Simulation summary

GGA-PBEsol run on CuAl2 [I4/mcm], aluminum monovacancy paired with a hydrogen interstitial (remark: not checked against measurements) finished: ΔEf relative to the most stable H site (Cu-rich limit set by E_f = 0 for a native defect) = 0.92 eV, ΔEf relative to the most stable H site (Al-rich limit set by E_f = 0 for a native defect) = 1.36 eV, defect formation energy relative to the lowest-energy H site, with chemical potentials halfway between their extremes = 1.14 eV
r²SCAN run on TiSi2 [Cmcm], titanium monovacancy paired with a hydrogen interstitial (remark: not checked against measurements) finished: ΔEf relative to the most stable H site (Ti-rich limit set by E_f = 0 for a native defect) = 3.03 eV, ΔEf relative to the most stable H site (Si-rich limit set by E_f = 0 for a native defect) = 0.00 eV, defect formation energy relative to the lowest-energy H site, with chemical potentials halfway between their extremes = 1.20 eV
GGA-PBEsol run on CuAl [C2/m], copper monovacancy paired with a hydrogen interstitial, vacancy on the 4i Cu site whose nearest neighbor is Al at 2.49 Å, cell with β = 125° (remark: not checked against measurements) finished: ΔEf relative to the most stable H site (Cu-rich limit set by E_f = 0 for a native defect) = 0.31 eV, ΔEf relative to the most stable H site (Al-rich limit set by E_f = 0 for a native defect) = 0.00 eV, defect formation energy relative to the lowest-energy H site, with chemical potentials halfway between their extremes = 0.07 eV
r²SCAN run on Al [Fm-3m], interstitial H next to a vacancy of Al (remark: not checked against measurements) finished: formation energy relative to the most stable H site = 0.30 eV